DFT results

Al3Ni2Y (space group No. 191), neutral missing Al atom (site 1 of 2), 36-atom cell
functional: r²SCAN
avg. 1NN radial relaxation around the defect (+ outward, − inward): -0.021 Å
maximum host-atom displacement Δr_max: 0.081 Å

F6NiPd(10-10) slab (space group No. 148), 5.7 Å film
functional: r²SCAN
vacuum work function: 7.87 eV

HfSTe (space group No. 11), two-dimensional crystal, 2 layers
functional: rev-vdW-DF2
mean density of states in a window of roughly ±0.2 eV centred on E_F: 0.131 states/eV per atom

rock-salt AsIn (space group No. 225), substitutional Ge on the In site, 1 in 16
functional: GGA-PBEsol
lattice parameter a: 5.637 Å
avg. dopant–NN distance (6 neighbors): 2.719 Å
relative change in volume per atom: -1.024 %

Co5Ir2 (space group No. 166)
functional: optB88-vdW
mean density of states in a window of roughly ±0.4 eV centred on E_F: 1.356 states/eV per atom
degree of spin polarisation around E_F: -26.28 %
maximum site-projected spin moment: 1.631 μB

SiTi (space group No. 15)
functional: HSE06
calculated bandgap: 0.00 eV
experiment: SiTi (Pnma): band gap 0 eV (metallic, no gap)

Se8SnTaTi2 (space group No. 156), neutral missing Se atom (site 5 of 8), 36-atom cell, from the pure elements
functional: r²SCAN+D3(BJ)
defect formation enthalpy ΔH_f: 2.82 eV

Nb3Si2 (space group No. 127)
functional: optB88-vdW
remark: doubtful: the average over energy may be far from the value at the Fermi level itself, and can even change the other way
mean density of states in a window of roughly ±0.4 eV centred on E_F: 0.596 states/eV per atom